First-principles data

[HSE06 on r2SCAN geometries] amorphous InGaZnO4 (cooled at 270 K/ps), O atom (bonded to 3 In and 1 Zn at 2.09 to 2.19 Å), defect-free, quenched sample 7 (remark: such values missed their lab check; a learned potential made the glass): ¹⁷O quadrupolar coupling constant C_Q = 1.16 MHz